DD-PBE0 on HSE06 geometries run on m-zirconium oxide, Cl–vacancy defect pair (Cl(O)–V(O)), charge -2, spin 1/2, on the O site with 4 Zr at a mean 2.21 Å and the O site with 3 Zr at a mean 2.09 Å, about C1 symmetry, nucleus: Zr with 6 O at 2.10 to 2.30 Å, with the most spin (remark: hardly checked against measurements for such a metal; the orbital term is left out, and may be large; the isotropic part lacks core polarization) finished: ⁹¹Zr dipolar hyperfine term T (A∥ = a_iso + 2T) = 6.50 MHz